Computed values

N2O (Pnma) by DFT-LDA -> volume 12.8 Å³/atom
Mg₂Zn₄SSe₅ (Cm, monoclinic) by DFT (r2SCAN) -> volume 23.3 Å³/atom